Computed values

At the DFT (PBEsol) level, monoclinic Na₂CuF₄ (P2₁/c) (-0.75% biaxial strain in the (100) plane) shows a largest F–ligand distance in the first coordination shell of 1.928 angstrom and a strain component in the direction normal to (100) of 0.624 %.
At the rev-vdW-DF2 level, tetragonal arsenic pentafluoride (AsF₅) (I4/m) (+1% biaxial strain in the (001) plane, other dimensions held) shows a largest F–ligand distance in the first coordination shell of 1.938 angstrom.
At the DFT (PBE) level, orthorhombic SnMoO₄F₂ (Pmmm) (at 6 GPa) shows a largest F–ligand distance in the first coordination shell of 2.033 angstrom and a volume change of -4.079 %.
At the DFT (PBEsol) level, monoclinic MnNi₃F₈ (P2/m) (-2.4% biaxial strain in the (001) plane) shows a largest F–ligand distance in the first coordination shell of 2.060 angstrom and a strain component in the direction normal to (001) of 3.397 %.
At the DFT (PBE) level, monoclinic Na₂CrFeF₆ (C2/m) (-1% biaxial strain in the (001) plane) shows a largest F–ligand distance in the first coordination shell of 2.338 angstrom and a strain component in the direction normal to (001) of 0.707 %.
According to DFT (PBE), monoclinic Na₅LiF₆ (C2/m) (-1.5% uniaxial strain along [100]) has a largest F–ligand distance in the first coordination shell of 2.378 angstrom and an average transverse strain of 0.386 %.
At the PBE+D3(BJ) level, Ag5F3I2 (Immm) (at 4.5 GPa) shows a largest F–ligand distance in the first coordination shell of 2.633 angstrom and a volume change of -6.880 %.
At the DFT (PBE) level, monoclinic La₂Y₂N₃F₃ (Pm) (-1.6% uniaxial strain along [001]) shows a largest F–ligand distance in the first coordination shell of 3.157 angstrom and an average transverse strain of 0.668 %.
At the PBE+D3(BJ) level, orthorhombic vanadium(V) oxyfluoride (VOF₃) (Pnc2) (-0.75% biaxial strain in the (100) plane) shows a largest F–ligand distance in the first coordination shell of 1.913 angstrom and a strain component in the direction normal to (100) of 0.117 %.
At the DFT (PBE) level, orthorhombic CsCdF₂I (Pmmm) (-1% biaxial strain in the (001) plane) shows a largest F–ligand distance in the first coordination shell of 2.297 angstrom and a strain component in the direction normal to (001) of 0.882 %.
According to DFT (PBEsol), ferruccite (NaBF4) (Cmcm) (+1% biaxial strain in the (100) plane) has a largest F–ligand distance in the first coordination shell of 1.406 angstrom and a strain component in the direction normal to (100) of -0.344 %.
At the PBE+D3(BJ) level, CrF2 (P21/c) (+1.2% biaxial strain in the (100) plane) shows a largest F–ligand distance in the first coordination shell of 1.996 angstrom and a strain component in the direction normal to (100) of -1.713 %.
At the DFT (PBE) level, monoclinic potassium chromium trifluoride (-2.4% biaxial strain in the (001) plane) shows a largest F–ligand distance in the first coordination shell of 2.009 angstrom and a strain component in the direction normal to (001) of 3.113 %.
According to DFT (PBE), triclinic HfNF (P1̄) (-1% biaxial strain in the (001) plane) has a largest F–ligand distance in the first coordination shell of 2.499 angstrom and a strain component in the direction normal to (001) of 0.645 %.
At the DFT (PBEsol) level, monoclinic CsRbBi₂F₈ (P2/m) (-0.5% biaxial strain in the (010) plane) shows a largest F–ligand distance in the first coordination shell of 2.577 angstrom and a strain component in the direction normal to (010) of 0.453 %.
At the DFT (PBE) level, orthorhombic CuNiF₄ (Cmmm) (+3% uniaxial strain along [100]) (remark: doubtful) shows a largest F–ligand distance in the first coordination shell of 2.077 angstrom and an average transverse strain of -0.852 %.
At the r2SCAN meta-GGA level, Y2PF3 (Cmmm) (at 4 GPa) shows a largest F–ligand distance in the first coordination shell of 2.164 angstrom and a volume change of -5.600 %.
At the DFT (PBEsol) level, InOF (Fddd) shows a largest F–ligand distance in the first coordination shell of 2.137 angstrom.
According to DFT (PBE), monoclinic Co₃ZnF₈ (P2/m) (+3% uniaxial strain along [010]) has a largest F–ligand distance in the first coordination shell of 2.114 angstrom and an average transverse strain of -1.169 %.
According to r2SCAN meta-GGA, orthorhombic K₂TeOF₄ (Cmcm) (at 20 GPa) has a largest F–ligand distance in the first coordination shell of 2.020 angstrom and a volume change of -27.70 %.
At the DFT (PBE) level, orthorhombic CsTlBrF₂ (Imm2) shows a largest F–ligand distance in the first coordination shell of 2.249 angstrom.
According to PBE+D3(BJ), monoclinic SbAsF₆ (Pm) (+5.4% shear strain between [100] and [010]) (remark: doubtful) has a largest F–ligand distance in the first coordination shell of 2.007 angstrom.
According to r²SCAN+D3(BJ), orthorhombic PHF₂ (P2₁2₁2₁) has a largest F–ligand distance in the first coordination shell of 1.612 angstrom.